thermal ALD of Ir on Ir(111) from Ir(hfac)(CO)2, then SiH4, doses: 10 Pa for 2 s then 100 Pa for 10 s, with 5 s purges, hfac: hexafluoroacetylacetonate
functional: a mean-field microkinetic model on r2SCAN+rVV10//rev-vdW-DF2 (worse than guessing on published processes)
remark: this model missed its lab check; the model has no sink for the precursor's carbon, so any that stays limits growth; no growth of Ir, with solid Si favoured; that may be false, as this functional puts deposition too far uphill
net number of Ir atoms deposited per unit area per cycle at 100 °C: 0.00 atoms/nm²
net number of Ir atoms deposited per unit area per cycle at 200 °C: 0.00 atoms/nm²
net number of Ir atoms deposited per unit area per cycle at 300 °C: 0.00 atoms/nm²
net number of Ir atoms deposited per unit area per cycle at 400 °C: 0.00 atoms/nm²